DFT results

crystal, method, remark, segregation energy relative to the most stable site in bulk Cu (negative = favourable) [eV]
C diffusion along the Σ7 (321)[-111] symmetric tilt grain boundary in fcc Cu, r2SCAN, this method missed its lab check, -0.70